Simulation summary

Formula & Symmetry & Theory & Longitudinal sound velocity v$_{l}$ (polycrystalline) [km s⁻¹] & S-wave velocity of the polycrystalline material [km s⁻¹] & Elastic Debye temperature θ$_{D}$ [K] \\
\hline
Zr$_{3}$HfSiC$_{2}$ & Cmcm & PBEsol & 6.402 & 3.689 & 488.2 \\
CoCuCl$_{3}$I & P1 & PBEsol & 1.969 & 1.206 & 132.0 \\
In$_{2}$SrO$_{4}$ & Fd$\bar{3}$m & PBEsol & 5.247 & 2.250 & 306.4 \\
NiPt$_{2}$Fe & I$\bar{4}$m2 & PBEsol & 4.749 & 2.342 & 331.2 \\